Calculated properties

formula; symmetry; system; method; remark; result
Ac2SiBr2; P-3m1, no. 164; two-dimensional structure, layer count 3; HISS; -; calculated band gap 1.00 eV
W3Mo2S5Se5; Cm, no. 8; two-dimensional structure, 1-layer; HISS; doubtful; ionization potential 5.95 eV
Co-Ga compound Co7Ga3; C2/m, no. 12; (100)-oriented surface, d_slab = 11.3 Å; GGA-PBEsol; doubtful: the cells may differ in a second way, such as a distortion that only some of them made, so their differences needn't come from the stated change; work function 4.71 eV
GaAl2In2BP6; Cm, no. 8; -; r²SCAN; -; volume 20.4 Å³/atom
monoclinic GeO2; P21/c; (001) surface, 4.4 Å film; GGA-PBEsol; -; ionization potential 7.12 eV
Ru-Ni-Al compound RuNi4Al5; P4/mmm, no. 123; lead substituting for aluminum (site 3 of 3), 1/20 substitution; HSE; -; density of states within about 0.4 eV of the Fermi level 0.280 states/eV per atom
PtSbSe; Pmn21, no. 31; (010)-oriented surface, d_slab = 15.5 Å; GGA-PBEsol; -; work function 4.36 eV
V5Si; Cmmm; (100) surface, 8.1 Å film; r²SCAN+D3(BJ); -; density of states within about 0.2 eV of the Fermi level 0.888 states/eV per atom